Calculated properties

## InAgGa2S4 [I4/m]
SCAN results
remark: doubtful: it includes the strain energy of another functional's geometry
ΔE_mix vs. I4/mcm InGaS2 and I4/mcm AgGaS2: 22.9 meV atom⁻¹